Computed values

Crystal; Symmetry; Theory; Static dielectric constant κ; experimental value
In2TeO6; P321; r2SCAN meta-GGA; 11.4; -
Sr2Ge3O8; P2_1/c; r²SCAN0; 8.6; -
Ba3ZnO4; R-3c; r²SCANh; 22.0; -
spinel CdRh2O4; -; r²SCANh; 9.9; -
Al2Sn2O7; C2/c; HSE06 hybrid DFT; 7.8; -
PbZr2O6; P-31m; B3LYP; 27.5; -
BiGa2S4; P4/nnc; HSEsol; 14.5; -
Zn2HfO4; C2/m; B3LYP; 15.4; -
Li2Ti6O13; C2/m; r²SCANh; 28.1; -
Ba2Hf3O8; C2/m; PBE0; 15.0; -
GeSiSe3; P21/c; r²SCAN+D4; 12.8; -
Ag3Se4Cl; R3m; HSEsol; 8.7; -
Cd4ZnS5; R3m; r2SCAN meta-GGA; 9.2; -
Li3Co2GaO6; P-3m1; r²SCAN+U; 13.0; -
Pb2B2O5; P1; r²SCAN+rVV10; 14.1; -
Ba2Zr7O16; R-3; HSE06 hybrid DFT; 21.4; -
Cd3BeSe4; I-42m; r2SCAN meta-GGA; 9.9; -
AgV2O6; P-1; r²SCAN, with HSE06's ε∞; 19.5; -
monoclinic MgWO4; -; r2SCAN meta-GGA; 13.3; static permittivity = 18 (298 K, eps22 component, 5-500 kHz)
wolframite-type MnMoO4; -; r²SCAN+U+rVV10, with HSE06's ε∞; 16.6; MnMoO4 (C2/m): static permittivity = 8.5 (ceramic, microwave frequency)
ZnGaAsS; R3m; r²SCANh; 10.5; -
Hf3GeO8; I-42m; HSE06 hybrid DFT; 21.7; -
CuNbO3; C2/m; HSE06 hybrid DFT; 17.2; -
CaLaFeTaO6; Pc; r²SCAN+U, with HSE06's ε∞; 24.6; -